First-principles data

- Cu segregated at the Σ5 (310)[001] symmetric tilt grain boundary in bcc W, one solute atom per 0.79 nm²: r²SCAN (remark: not checked against measurements) energy change on moving the solute from a substitutional site in bulk W to its most stable site on either fracture surface -2.25 eV